DFT results

With r²SCAN, we obtain for CdZr₄N₃ [P6₃/mmc] a mean atomic volume of 14.7 Å³ per atom.
With r²SCAN, we obtain for Ti₄Ni₃Pd₉ [P6₃/mmc] a mean atomic volume of 14.0 Å³ per atom.
Calculations on the (110) surface of Al₂SiTe [I-42d] with r²SCAN+rVV10 yield a surface energy γ of 0.84 J m⁻².
With r²SCAN+rVV10, we obtain for Na5Bi6Te12 [R-3m] a calculated band gap of 0.00 eV.
Calculations on the (100) surface of AgFeS₂ [Pna2₁] (slab: large) with the study of adsorption in HSE06+D4 (starting from r²SCAN's structures) yield an energy of adsorption of CO from the D4-corrected HSE06 hybrid functional of -0.30 eV.
With r²SCAN, we obtain for the (110) surface of TaAu₂ [I4/mmm] a surface energy γ of 1.10 J m⁻².
Calculations on K6Li4O5 [P2221] with HSE yield a calculated band gap of 2.63 eV.
Calculations on Sc3HfN4 [R-3m] with r²SCAN yield a bulk modulus of 227 GPa.